Task: estimate the LDA result for a neutral vacancy on the Tl sublattice in cubic TlMnCl3 (30-atom cell, from the pure elements) (remark: doubtful: it includes the strain energy of another functional's geometry).
Answer: formation energy 2.27 eV